Calculated properties

PBEsol on HSE06 geometries predicts that C on O's site next to W on Hf's site in monoclinic HfO2 (space group P21/c) (charge -1, spin 1/2, on the O site with 4 Hf at a mean 2.20 Å, about C1 symmetry, nucleus: Hf with 6 O at 2.06 to 2.24 Å and 1 C at 2.29 Å, 3.53 Å from the atom with the most spin) (remark: hardly checked against measurements for such a metal; the isotropic part lacks core polarization) has an isotropic ¹⁷⁷Hf hyperfine coupling a of -5.64 MHz and an axial ¹⁷⁷Hf hyperfine coupling b (A∥ = a + 2b) of -0.62 MHz.